Calculated properties

1. 4H-SiC (P63mc), interstitial Ir, net spin 0 μB at charge +1 and 1 μB at charge 0: DD-r2SCAN (remark: other motions may carry the capture; such barriers missed their lab check, and real ones can be far lower) Marcus capture barrier (electron capture at charge +1) 0.36 eV, Marcus capture barrier (hole capture at charge 0) 0.55 eV
2. pristine W(110), pentakis(dimethylamido)tantalum adsorbed on a full inhibitor layer of (dimethylamino)trimethylsilane (bound by SiMe3(NMe2) → SiC5H14N* + ½ H2; 2.0 per nm²), 10 Pa gas pressure, 1.48 nm² cell: transition-state theory on rev-vdW-DF2//r2SCAN+rVV10 (remark: not checked against measurements; with estimated vibrations) log10 of the equilibrium fractional coverage by the intact molecule, ignoring reactions (250 °C) -11.5
3. pristine Cu(111), recoil ejection of Cu from the surface, topmost Cu, 9-fold coordinated to Cu atoms of the surface, recoiling along the outward normal with an initial 5.187 eV, lateral cell area 0.66 nm², 0 K, single MD trajectory: r2SCAN molecular dynamics (remark: may be off, as the trajectory didn't conserve energy well) gain in potential energy (at 132.1 fs) 4.44 eV, gain in potential energy (at 167.97 fs) 4.63 eV
4. low-density a-InGaZnO<sub>4</sub> (ρ = 4.75 g/cm³), O atom (neighbours Ga at 1.84 Å (which has 3 O), Zn at 1.84 Å (3 O), In at 2.07 Å (5 O); 2.57 Å from the defect) at an O vacancy holding one H (charge +1; as H on metal; the missing O was bonded to 1 Ga and 3 Zn; nearest metals Ga at 1.7 Å, Zn at 2.0 Å, Zn at 2.3 Å, Zn at 2.6 Å and Ga at 3.8 Å): r²SCAN (remark: such values missed their lab check; a learned potential made the glass) quadrupole coupling C_Q of ¹⁷O 4.09 MHz, field-gradient asymmetry η 0.34